Computed values

r²SCAN+rVV10 on rev-vdW-DF2 geometries predicts that an ordered monolayer of the thiol C6H6S (R-SH → RS* + ½ H2, R = phenyl) on bare Ta(110) surface (areal density 3.72 nm⁻², 2-molecule supercell) (remark: not checked against measurements; a packing with broken molecules is lower, so the layer may not last) has a reaction energy per molecule (from the uncoated surface and the gas, negative if favourable) of -3.53 eV.